Calculated properties

[DFT-HSE06] Sc2InS4 (space group I41/amd): density of states N(E) averaged over approximately EF ± 0.4 eV = 0.281 states/eV per atom
[r2SCAN-L] nickel silicide (Ni5Si3) (space group P6_3/mcm), Fe_Ni (8-fold site), substituted fraction x = 1/20: density of states N(E) averaged over approximately EF ± 0.4 eV = 0.392 states/eV per atom
[DFT-PBEsol] copper silicide (Cu2Si) (space group P4/nmm): density of states N(E) averaged over approximately EF ± 0.4 eV = 0.319 states/eV per atom
[DFT-HSE06] niobium germanide (Nb5Ge3) (space group Fmmm), Be_Ge (10-fold site), substituted fraction x = 1/12: density of states N(E) averaged over approximately EF ± 0.4 eV = 0.283 states/eV per atom
[DFT-r2SCAN] Y3Ir2In4 (space group P-6), Au substituting for Ir (next to 3 In and 6 Y), 25% Au: density of states N(E) averaged over approximately EF ± 0.4 eV = 0.476 states/eV per atom
[r2SCAN+rVV10] Bi2Te3-type In2Te3, Ru_In, substituted fraction x = 1/14: density of states N(E) averaged over approximately EF ± 0.4 eV = 0.309 states/eV per atom
[DFT-PBEsol] Ni-Cu-In compound Ni2CuIn (space group I-4m2), V_In^×, 32-atom simulation cell (remark: doubtful: the average over energy may be far from the value at the Fermi level itself, and can even change the other way): density of states N(E) averaged over approximately EF ± 0.4 eV = 0.948 states/eV per atom
[DFT-r2SCAN] Li-Ba-Bi compound Li4Ba3Bi4 (space group C2/m), V_Bi^× (6-fold site), 33-atom simulation cell: density of states N(E) averaged over approximately EF ± 0.4 eV = 0.151 states/eV per atom
[BEEF-vdW] Sr-Ca-Al compound SrCa2Al (space group P4/mmm), V_Al^×, 32-atom simulation cell: density of states N(E) averaged over approximately EF ± 0.4 eV = 0.975 states/eV per atom
[DFT-PBEsol] Ru-Co-Cu compound RuCo5Cu2 (space group P-6m2), Au_Cu, 25% Au doping: density of states N(E) averaged over approximately EF ± 0.4 eV = 1.037 states/eV per atom, spin polarisation near the Fermi level = -35.67 %, M_tot per cell = 15.98 μ_B, highest spin magnetic moment among all atomic sites = 1.681 μ_B
[DFT (LDA)] Ag-Cu-Al compound Ag2Cu4Al (space group R3m): density of states N(E) averaged over approximately EF ± 0.4 eV = 0.297 states/eV per atom
[OFR2] niobium molybdenum vanadium sulfide (Nb2MoVS8) (space group Pmm2): density of states N(E) averaged over approximately EF ± 0.4 eV = 0.423 states/eV per atom, spin polarisation near the Fermi level = -15.69 %, highest spin magnetic moment among all atomic sites = 1.142 μ_B
[r2SCAN+SOC] strontium gold rhodium germanide (Sr3Au2Rh2Ge4) (space group C2/m): density of states N(E) averaged over approximately EF ± 0.4 eV = 0.432 states/eV per atom
[DFT-PBEsol] Pt-Pd-Zn compound Pt5Pd2Zn (space group C2/m), V_Pt^× (next to 4 Pd, 6 Pt and 2 Zn), 32-atom simulation cell: density of states N(E) averaged over approximately EF ± 0.4 eV = 1.031 states/eV per atom
[DFT-PBEsol] PdTe2 (space group P-3m1), Ir substituting for Pd, 11.1% Ir: density of states N(E) averaged over approximately EF ± 0.4 eV = 0.462 states/eV per atom
[DFT-r2SCAN] LiSc2Ni (space group P4/mmm): density of states N(E) averaged over approximately EF ± 0.4 eV = 0.757 states/eV per atom
[TASK] Nb-Bi compound Nb5Bi (space group C2/m), Sn_Bi, substituted fraction x = 1/4: density of states N(E) averaged over approximately EF ± 0.4 eV = 0.705 states/eV per atom
[BEEF-vdW] Pt5PdTe9S3 (space group Cm): density of states N(E) averaged over approximately EF ± 0.4 eV = 0.338 states/eV per atom
[r2SCAN+SOC] Sc-Ru-Al-Sn compound Sc3RuAl3Sn2 (space group P-62m), W_Sc, substituted fraction x = 1/9: density of states N(E) averaged over approximately EF ± 0.4 eV = 0.305 states/eV per atom
[optB88-vdW] SnGe5Si8 (space group R3m), V_Si^× (site 8 of 8), 42-atom simulation cell (remark: doubtful: a label or description may not fit the structure that was computed): density of states N(E) averaged over approximately EF ± 0.4 eV = 0.147 states/eV per atom
[r2SCAN+rVV10] lanthanum nickel phosphide (La2Ni3P4) (space group P-4m2): density of states N(E) averaged over approximately EF ± 0.4 eV = 0.384 states/eV per atom
[AM05] Chevrel-phase SrMo6S8, Br_S (3-fold site), substituted fraction x = 1/16: density of states N(E) averaged over approximately EF ± 0.4 eV = 0.469 states/eV per atom
[DFT-r2SCAN] Sc-Zr-Rh compound ScZr3Rh12 (space group P4/mmm): density of states N(E) averaged over approximately EF ± 0.4 eV = 0.848 states/eV per atom
[mBEEF] barium platinum arsenide (BaPt2As2) (space group I4/mmm), Si_As, substituted fraction x = 1/10: density of states N(E) averaged over approximately EF ± 0.4 eV = 0.431 states/eV per atom
[rev-vdW-DF2] NbTeS (space group Cm): density of states N(E) averaged over approximately EF ± 0.4 eV = 0.825 states/eV per atom
[DFT-HSE06] titanium copper antimonide (Ti10CuSb5) (space group C2), V_Sb^× (next to 10 Ti), 32-atom simulation cell: density of states N(E) averaged over approximately EF ± 0.4 eV = 0.578 states/eV per atom
[DFT-r2SCAN] SrCaRh2Ge2 (space group P4mm), Ta substituting for Ca, 1 in 4: density of states N(E) averaged over approximately EF ± 0.4 eV = 0.505 states/eV per atom
[DFT-HSE06] CaPd2P2 (space group P2/m), neutral P-on-Pd antisite (site 2 of 2), 30-atom cell: density of states N(E) averaged over approximately EF ± 0.4 eV = 0.254 states/eV per atom
[WC] VIr3 (space group Pm-3m), Fe substituting for Ir, 16.7% Fe: density of states N(E) averaged over approximately EF ± 0.4 eV = 0.789 states/eV per atom, spin polarisation near the Fermi level = -24.08 %, M_tot per cell = 1.247 μ_B, highest spin magnetic moment among all atomic sites = 1.813 μ_B
[r2SCAN+SOC] TiAu4 (space group C2/m), Li substituting for Au, 1 in 24 (remark: doubtful: the average over energy may be far from the value at the Fermi level itself, and can even change the other way): density of states N(E) averaged over approximately EF ± 0.4 eV = 0.633 states/eV per atom
[DFT-r2SCAN] Nb5V3C3N5 (space group P3m1), O_N (site 3 of 5), 20% O doping: density of states N(E) averaged over approximately EF ± 0.4 eV = 0.377 states/eV per atom
[OFR2] magnesium hafnium sulfide (MgHf4S8) (space group C2/m), Br_S (site 2 of 3), substituted fraction x = 1/16: density of states N(E) averaged over approximately EF ± 0.4 eV = 0.362 states/eV per atom